Calculated properties

Crystal & Theory & Nearest surface Ta distance from adsorbate N [Å] & N–H bond length in the adsorbate [Å] \\
\hline
NH_ad on N-term. ε-TaN(10-11) & rev-vdW-DF2 & 2.10 & 1.03 \\